Computed values

With r2SCAN+rVV10, we obtain for BiIn₂Zn [R3m] a wavelength (dip in reflectance) of 460 nm and a reflectance (dip in reflectance) of 69 %. With DFT (r2SCAN), we obtain for Mo₅W₄Nb [P4/mmm] a formation energy of -0.04 eV/atom.